When the reaction CoCp2* + O* → Co(Cp)* + cyclo[CH(O)CHCHCHCH]* on Co(0001) is calculated with harmonic transition-state theory on r2SCAN+rVV10//rev-vdW-DF2 (remark: the same calculation in rev-vdW-DF2 missed its lab check on barriers; its magnetic state may differ from rev-vdW-DF2's; only an estimate, as no saddle converged), the log10 of the forward rate constant in site⁻¹ s⁻¹ at 200 °C and unit coverages is 3.3, the log10 of the forward rate constant in site⁻¹ s⁻¹ at 300 °C and unit coverages is 4.9, the log10 of the forward rate constant in site⁻¹ s⁻¹ at 400 °C and unit coverages is 6.0 and the log10(k_rev/s⁻¹) at 300 °C, per site at unit coverages is -3.2. We ran HSE06 on interstitial ruthenium (Ru_i) in gallium arsenide (total magnetic moment 1 μB for q = +1 and 2 μB for q = 0) (remark: such values missed their lab check) and found that its energy released on relaxing charge state +1 from the equilibrium geometry of charge state 0 to its own is 0.18 eV, its Huang–Rhys factor S for relaxation in charge state +1 from the geometry of charge state 0 is 14, its effective vibrational quantum ħΩ at charge +1 along the generalized coordinate Q between charge states +1 and 0 is 12 meV, its energy released on relaxing charge state 0 from the equilibrium geometry of charge state +1 to its own is 0.17 eV, its Huang–Rhys factor S for relaxation in charge state 0 from the geometry of charge state +1 is 13 and its effective vibrational quantum ħΩ at charge 0 along the generalized coordinate Q between charge states +1 and 0 is 12 meV. We ran r2SCAN on a Si dangling bond (backed by two Si and one Ge) with added OH near the interface of SiO2 on Si0.5Ge0.5(001) strained to Si (0.8 Å from interface 2 on the Si0.5Ge0.5 side) (remark: one site in one model; its depth differs with its charge; this method missed its lab check) and found that its O–H interatomic distance, q = 0 is 0.965 Å, its harmonic O-H stretching-mode wavenumber (q = 0) is 3774 cm-1, its anharmonic ν(O-H), q = 0 is 3601 cm-1, its harmonic O–²H stretching frequency, charge state 0 is 2747 cm-1 and its anharmonically corrected O-D stretch wavenumber for charge state 0 is 2655 cm-1. When a near-interfacial C_i defect in the Al2O3-on-4H-SiC(0001) structure (3.1 Å inside the a-Al2O3 layer from interface 1, the (0001) Si face of 4H-SiC, (1 Al, 2 O) bonding in the +2 charge state, 4 Al in the -4 charge state) is calculated with r2SCAN (remark: one site in one model; includes a wider rearrangement of the stack; the defect moves or rebonds away from this site; its depth differs with its charge; the same calculation in HSE06 missed its lab check), the effective correlation energy U_eff at charge state -2 is -0.85 eV. We ran r2SCAN on an In atom (bonded to 6 O; 3.29 Å from the defect) at interstitial H (charge -1; as H on metal; nearest metals In at 1.9 Å, In at 2.1 Å, In at 2.9 Å, In at 3.3 Å and In at 3.4 Å) in In2O3 in the amorphous phase (remark: not checked against measurements; a learned potential made the glass; usually not the lowest form at this charge; without the cell's charged background, about 0.2 eV higher per unit of positive charge; with the core hole its sign may differ) and found that its initial-state In 1s core-level binding energy shift relative to the In average in the defect-free film is -0.05 eV and its initial-state indium 1s core-electron binding energy minus that of the same atom without the defect is 0.06 eV. We ran LDA on aluminum- and hydrogen-doped HfO2 in the nonpolar Pbcn o-phase (3.12% of cation sites and 1.56% of anion sites, respectively) (fully relaxed, single Hf31AlO63H SQS) (remark: not checked against measurements) and found that its shortest axis of the pseudocubic unit cell is 4.878 Å, its length of the middle pseudocubic axis is 5.130 Å and its pseudocubic long-axis length is 5.626 Å. When Ca on Al's site next to Si on Al's site in wurtzite AlN [P63mc] (in its lowest form at each charge) is calculated with r2SCAN (remark: not checked against measurements), the ΔV_rel (q = +1, EF = EV) is 8.5 Å^3, the charge-state +1 relaxation volume, Fermi level pinned to the conduction band edge is 15.3 Å^3, the sensitivity of the defect formation energy to biaxial tensile strain in the (001) plane, charge state +1, electron chemical potential at the VBM is -109 meV/%, the minimum ∂E_form/∂ε over orientations, uniaxial tension along [100] with lateral relaxation, charge state +1, Fermi level at Ev is -62 meV/% and the max. dE_f/dε over orientations (uniaxial stress ∥ [100], tensile ε > 0, q = +1, EF = E_VBM) is -27 meV/%. When polar orthorhombic (Pca21) Hf0.25Zr0.75O2 with La on 6.25% of the cation sites and compensating vacancies on 1.56% of the O sites (stress-free, one quasi-random Zr23Hf7La2O63 cell, uniform polarization reversal through the tetragonal structure) is calculated with r2SCAN (remark: not checked against measurements), the activation barrier for ferroelectric switching is 51.7 meV per formula unit, the energy difference between the reversed and initial states at fixed dopant positions is 40.5 meV per formula unit and the Ps along c (ΔP/2) is 45.1 μC/cm². When substitutional V on the Zr site in amorphous Zr41Si11N48 (averaged over sites) is calculated with PBEsol on r2SCAN geometries (remark: not checked against measurements; a learned potential made the glass), the substitution energy relative to bulk V and bulk Zr is 1.81 eV. When an In atom (neighbours O at 2.00, 2.07, 2.16, 2.18 and 2.46 Å; nearest metal Ga at 3.09 Å; 5.09 Å from the defect) at an O vacancy holding one H (charge 0; as H on metal; the missing O was bonded to 2 In and 1 Ga; nearest metals Ga at 2.0 Å, In at 2.1 Å, In at 2.2 Å, In at 3.2 Å and Zn at 3.3 Å) in amorphous indium gallium zinc oxide with an atomic ratio of In:Ga:Zn = 1:2:1 is calculated with r2SCAN (remark: not checked against measurements; a learned potential made the glass; it may ionize in a larger cell; this method's Ga and In couplings were 30 to 70% too small in two measured radicals; the isotropic part lacks core polarization; this form is never the stable one in HSE06), the isotropic hyperfine parameter a for In-115 is 139 MHz, the smallest-magnitude eigenvalue of the In-115 hyperfine matrix is 136 MHz, the ¹¹⁵In hyperfine interaction along the principal axis of second-strongest coupling is 137 MHz and the ¹¹⁵In hyperfine interaction along the principal axis of strongest coupling is 143 MHz. When a substitutional chromium impurity at the titanium site (CrTi) in anatase (titanium dioxide) (charge +1, spin 1/2, about Cs symmetry, nucleus: Cr with 6 O at 1.63 to 2.07 Å, part of the defect and with the most spin) is calculated with DD-PBE0 on HSE06 geometries (remark: transition-metal guests' couplings missed their lab check; the orbital term is left out, and may be large), the isotropic ⁵³Cr hyperfine coupling constant is 29.8 MHz and the anisotropic hyperfine constant b of ⁵³Cr (A∥ = a + 2b) is 27.1 MHz. We ran transition-state theory on RPBE//r2SCAN+rVV10 on the reaction O-MoCl4* + H2O2 → O-MoCl3(OOH)* + HCl (co-reactant's ligand exchange; following O-H* + MoCl5 → O-MoCl4* + HCl; the grafted Mo is bonded to one O of the surface) on SiO2(101) surface (α-cristobalite) bearing 4.9 OH/nm² as single silanols (slab model with a 1.63 nm² lateral cell) (remark: r2SCAN+rVV10 missed its lab check on barriers; a lower path may exist; the saddle may be that of another motion) and found that its log rate (base 10, s⁻¹ per free site) with the gas at 1 Torr as the initial state, at 100 °C is -5.1, its log rate (base 10, s⁻¹ per free site) with the gas at 1 Torr as the initial state, at 200 °C is -3.7, its log rate (base 10, s⁻¹ per free site) with the gas at 1 Torr as the initial state, at 300 °C is -2.8, its log rate (base 10, s⁻¹ per free site) with the gas at 1 Torr as the initial state, at 400 °C is -2.1, its base-10 logarithm of the rate constant (s⁻¹) at 100 °C, with the adsorbed state as the initial state is 5.4 and its base-10 logarithm of the rate constant (s⁻¹) at 200 °C, with the adsorbed state as the initial state is 7.2.